DFT results

| formula | space group | system | functional | remark | result |
|---|---|---|---|---|---|
| In6GaP4As3 | R3m | - | PBEsol | - | volume 25.8 Å³ per atom |
| Sr4SSe3 | P4/mmm | - | SevenNet-0 (machine-learned potential) | - | formation energy from the elements -2.08 eV atom⁻¹ |
| ordered PbS$_{0.625}$Se$_{0.125}$Te$_{0.25}$ | P2/m | [001] axis strained uniaxially by +4.5% | optB88-vdW | doubtful: the gap is so narrow that the bands may be crossed or inverted | calculated band gap 0.05 eV |
| CdSeZr$_3$ | Cmcm | - | r2SCAN | - | average DOS within approximately ±0.2 eV of the Fermi level 0.775 states/eV per atom; modulus of rigidity (Hill average) 39.17 GPa; E$_{VRH}$ 104.3 GPa; Poisson's ratio (Voigt–Reuss–Hill average) 0.331; speed of sound (longitudinal, polycrystalline) 4.733 km/s; v$_t$ (polycrystal) 2.380 km/s |
| Sn3ZrO | Pm-3m | - | rMS-RPBEl | - | average DOS within approximately ±0.2 eV of the Fermi level 0.449 states/eV per atom |
| AuK$_3$Sn$_4$ | Pmmn | at 3 GPa | M06-SX | - | calculated band gap 0.81 eV |
| Ti4GaS8 | F-43m | - | PBEsol | - | K$_0$ 70 GPa |
| AuMnPd$_4$ | P$\bar{1}$ | - | HSE06 | - | calculated band gap 0.00 eV |
| Br$_2$O$_3$S$_2$Sn | P3$_1$21 | - | HSE06+D3(BJ) | - | calculated lowest direct bandgap 1.785 eV |
| Co$_3$Mn$_2$Zn | P$\bar{3}$m1 | - | HLE17 | - | average DOS within approximately ±0.4 eV of the Fermi level 0.824 states/eV per atom; spin polarization near E$_F$ -64.09 %; maximum atom-resolved spin moment 3.730 μ_B |
| Ga$_4$MnNi$_5$ | P4/mmm | at 5 GPa | r2SCAN | - | magnetization M 0.48 Bohr magnetons per atom |
| TeV$_2$ | C2/m | - | PET-OMat-S (machine-learned potential) | - | formation energy from the elements -0.14 eV atom⁻¹ |
| In$_2$O$_7$Ti$_2$ | C2/m | - | r2SCAN | - | formation energy from the elements -2.65 eV atom⁻¹ |
| CaIn$_2$Te$_4$ | I422 | - | revTPSS | - | average electron effective mass 0.23 mₑ |
| Ir$_2$Mn | C2/m | - | PBEsol | not the ground state; doubtful | lowest optical phonon frequency at Γ (imaginary shown as negative) 113.1 1/cm |
| Mn$_6$SiV$_5$ | Cmmm | - | r2SCAN | doubtful | magnetization M 0.42 Bohr magnetons per atom |